DFT results

We ran PBEsol on r²SCAN+rVV10 geometries on Ca_Hf at the 180° domain wall on (010) in polar orthorhombic Hf₀.₅Zr₀.₅O₂ (space group Pca2_1) (opposite sign of tetragonal distortion in the two domains, no polar-layer offset, local Pbca structure, cations layered along [001], defect of charge -2 at fractional coordinates (0, 0, 0) of the paraelectric parent, wall area 53 Å² per defect) (remark: not checked against measurements; uncorrected for its images' field, which can attract the wall) and found that its E_b to the domain wall (positive if attractive) is 0.066 eV and its abs(E_domain 1 − E_domain 2) of the defect is 0.001 eV.
We ran transition-state theory on HSE06-D3(BJ)//r²SCAN+rVV10 on the reaction O-H* + Hf(OtBu)4 → O-Hf(OtBu)3* + tBuOH (Hf(OtBu)4 = tetrakis(tert-butoxo)hafnium) at a full inhibitor layer of butylphosphonic acid (bound by BuPO3H2 + OH* → PC4H10O3* + H2O; 3.4 per nm²), less one molecule per cell, on a-SiO₂ with an OH site density of 4.1 sites/nm² (10 Pa gas pressure, 1.45 nm² cell) (remark: not checked against measurements; from a constrained structure, not a true saddle; one patch of a glass that a learned potential made; the slab has a lower form; with estimated vibrations) and found that its log10 of the surface reaction rate constant relative to the adsorbed state, k in s⁻¹, T = 250 °C is -6.6.